## V$_{15}$Rh intermetallic in Pm$\bar{3}$m, neutral Vac$_{V}$ (site 1 of 4), 32-atom cell, Rh-rich
r²SCAN+SOC results
defect formation enthalpy ΔH$_{f}$: 2.72 eV

## Ca$_{2}$ZrPd$_{9}$ intermetallic in P4/mmm, neutral V$_{Pd}$ (site 2 of 4), 24-atom cell, from the pure elements
PET-OMAD-S (machine-learned potential) results
defect formation enthalpy ΔH$_{f}$: 0.87 eV

## yttrium scandium selenide YScSe$_{2}$ in P4/mmm, neutral Y$_{i}$, 32-atom cell, from the pure elements
r²SCAN+D3(BJ)-ATM+SOC results
remark: doubtful: it includes the strain energy of another functional's geometry
defect formation enthalpy ΔH$_{f}$: 2.84 eV

## W$_{2}$VGeSi$_{5}$ in I4mm, neutral Si$_{Ge}$, 36-atom cell, from the pure elements
OFR2 results
remark: doubtful: it includes the strain energy of another functional's geometry
defect formation enthalpy ΔH$_{f}$: -0.49 eV

## Hf6MnAs2 in P31m, neutral Mn-on-Hf antisite (14-fold site), 27-atom cell, from the pure elements
DFT (r2SCAN) results
remark: doubtful: it includes the strain energy of another functional's geometry
defect formation enthalpy ΔH$_{f}$: 1.37 eV

## GaIn$_{5}$Se$_{4}$S$_{2}$ in P3m1, neutral Ga$_{i}$, 36-atom cell, from the pure elements
rVV10 results
defect formation enthalpy ΔH$_{f}$: 1.23 eV

## PbCdS2 in P1, neutral S-on-Pb antisite (site 3 of 3), 24-atom cell, from the pure elements
DFT (r2SCAN) results
defect formation enthalpy ΔH$_{f}$: 2.22 eV

## ZrTaNb4N6 in P3m1, neutral Nb vacancy (site 3 of 4), 48-atom cell, from the pure elements
BEEF-vdW results
remark: doubtful: it includes the strain energy of another functional's geometry
defect formation enthalpy ΔH$_{f}$: 2.16 eV

## Na2AgPbCl6 in R3, neutral Ag-on-Na antisite (site 2 of 2), 30-atom cell, from the pure elements
DFT-PBEsol results
defect formation enthalpy ΔH$_{f}$: 2.89 eV

## calcium scandium copper germanide CaScCu$_{2}$Ge$_{2}$ in P$\bar{3}$m1, neutral V$_{Sc}$, 24-atom cell, from the pure elements
r²SCAN+SOC results
remark: doubtful: it includes the strain energy of another functional's geometry
defect formation enthalpy ΔH$_{f}$: 3.03 eV

## CoGeTe in Pbca, neutral V$_{Ge}$, 24-atom cell, from the pure elements
DFT (r2SCAN) results
defect formation enthalpy ΔH$_{f}$: 1.99 eV

## ordered ZnS$_{0.25}$Se$_{0.75}$ in Cm, neutral V$_{Zn}$ (site 2 of 4), 32-atom cell, from the pure elements
PET-OMAD-S (machine-learned potential) results
defect formation enthalpy ΔH$_{f}$: 3.31 eV

## cobalt aluminum germanide CoAl$_{6}$Ge$_{2}$ in P31m, neutral V$_{Al}$ (10-fold site), 27-atom cell, from the pure elements
DFT-PBEsol results
remark: doubtful
defect formation enthalpy ΔH$_{f}$: 1.31 eV

## Pb3CdSnS5 in Cm, neutral Pb vacancy (site 2 of 3), 30-atom cell, from the pure elements
WC results
remark: doubtful: it includes the strain energy of another functional's geometry
defect formation enthalpy ΔH$_{f}$: 1.52 eV

## Al$_{2}$GaBAs$_{4}$ in R3m, neutral Al$_{As}$ (next to 1 Al and 3 B), 32-atom cell, from the pure elements
PBEsol+D3 results
remark: doubtful: it includes the strain energy of another functional's geometry
defect formation enthalpy ΔH$_{f}$: 1.56 eV

## indium bismuth telluride In$_{2}$BiTe in R$\bar{3}$m, neutral V$_{In}$, 28-atom cell, from the pure elements
OFR2 results
remark: doubtful: it includes the strain energy of another functional's geometry
defect formation enthalpy ΔH$_{f}$: 1.03 eV

## AlGaHgS$_{3}$Se in P1, neutral Se$_{Hg}$, 35-atom cell, from the pure elements
MACE-MPA-0 (machine-learned potential) results
defect formation enthalpy ΔH$_{f}$: 1.68 eV

## H$_{2}$Pb$_{3}$O$_{3}$I$_{2}$ in P$\bar{1}$, neutral V$_{H}$, 40-atom cell, from the pure elements
DFT-PBEsol results
defect formation enthalpy ΔH$_{f}$: 2.07 eV

## yttrium sulfide Y$_{5}$S$_{7}$ in C2/m, neutral V$_{S}$ (site 4 of 4), 36-atom cell, S-rich
DFT (LDA) results
remark: doubtful: it includes the strain energy of another functional's geometry
defect formation enthalpy ΔH$_{f}$: 4.92 eV

## AgRbSiF$_{6}$ in P312, neutral H$_{i}$, 27-atom cell, from the pure elements
AM05 results
remark: doubtful: it includes the strain energy of another functional's geometry
defect formation enthalpy ΔH$_{f}$: 0.71 eV

## palladium selenide Pd$_{5}$Se$_{8}$ in I$\bar{4}$m2, neutral V$_{Pd}$ (6-fold site), 26-atom cell, Pd-rich
MACE-MPA-0 (machine-learned potential) results
defect formation enthalpy ΔH$_{f}$: 2.07 eV

## Mo$_{3}$WS$_{2}$Te$_{6}$ in Imm2, neutral V$_{Te}$ (next to 3 Mo), 24-atom cell, from the pure elements
rVV10 results
remark: doubtful: the cell isn't fully relaxed
defect formation enthalpy ΔH$_{f}$: 2.65 eV

## Zn$_{7}$SeTe$_{6}$ in R3m, neutral V$_{Te}$ (site 5 of 6), 42-atom cell, from the pure elements
MS1 results
remark: doubtful: it includes the strain energy of another functional's geometry
defect formation enthalpy ΔH$_{f}$: 3.17 eV

## V2AgO6 in P-1, neutral O vacancy (site 3 of 3), 36-atom cell, from the pure elements
MS1 results
remark: doubtful: it includes the strain energy of another functional's geometry
defect formation enthalpy ΔH$_{f}$: 2.49 eV

## niobium chromium nitride NbCrN in P4/nmm, neutral V$_{N}$, 24-atom cell, from the pure elements
PET-MAD-S 1.6 (machine-learned potential) results
defect formation enthalpy ΔH$_{f}$: 2.83 eV

## PdLi$_{2}$TeO$_{6}$ in R3, neutral V$_{Pd}$, 40-atom cell, from the pure elements
hybrid DFT (HSE06) results
remark: doubtful: it includes the strain energy of another functional's geometry
defect formation enthalpy ΔH$_{f}$: 9.67 eV

## Ti$_{2}$Co$_{4}$Al$_{3}$ intermetallic in P$\bar{3}$m1, neutral Ti$_{Co}$ (8-fold site), 36-atom cell, from the pure elements
r²SCAN+rVV10 results
defect formation enthalpy ΔH$_{f}$: 1.74 eV

## gold aluminum sulfide AuAlS$_{2}$ in P4$_{2}$/m, neutral V$_{Au}$, 32-atom cell, from the pure elements
r²SCAN+D3(BJ)-ATM results
defect formation enthalpy ΔH$_{f}$: 1.35 eV

## GaAl2P3 in P3m1, neutral P vacancy (next to 4 Al), 24-atom cell, from the pure elements
DFT (r2SCAN) results
defect formation enthalpy ΔH$_{f}$: 4.53 eV

## yttrium titanium germanide YTiGe in I4/mmm, neutral Ge$_{Ti}$, 30-atom cell, from the pure elements
DFT (r2SCAN) results
defect formation enthalpy ΔH$_{f}$: 0.57 eV

## VMnNi$_{14}$ intermetallic in P4/mmm, neutral Mn$_{Ni}$ (site 1 of 5), 32-atom cell, from the pure elements
DFT (r2SCAN) results
remark: doubtful: it includes the strain energy of another functional's geometry
defect formation enthalpy ΔH$_{f}$: -0.87 eV

## SnSi$_{3}$C$_{2}$Ge$_{2}$ in Fmm2, neutral Ge$_{Sn}$, 32-atom cell, from the pure elements
rev-vdW-DF2 results
remark: doubtful: it includes the strain energy of another functional's geometry
defect formation enthalpy ΔH$_{f}$: -0.55 eV